Calculated properties

amorphous SiO2 with a methylated surface, used as a model of SiOCH, having 2.8 Si-CH3 and 1.4 OH per square nanometer, HfCl4 adsorbed on a full inhibitor layer of acetic acid (bound by AcOH + OH* → C2H3O2* + H2O; 0.7 per nm²), 1.45 nm² of surface per supercell by HSE06-D3(BJ)//r2SCAN+rVV10 (remark: not checked against measurements; one patch of a glass that a learned potential made; the slab may have a lower form) -> E_ads of the molecule (negative = bound) -1.15 eV
amorphous Si3N4 with surface densities of 4.3 NH2 and 4.3 NH per nm², tetrakis(dimethylamido)hafnium adsorbed on a full inhibitor layer of trichloro(propyl)silane (bound by Si(nPr)Cl3 + H* → SiC3H7Cl2* + HCl; 2.6 per nm²), 1.16 nm² of surface per supercell by optB88-vdW//r2SCAN+rVV10 (remark: not checked against measurements; one patch of a glass that a learned potential made; the slab has a lower form) -> E_ads of the molecule (negative = bound) -1.09 eV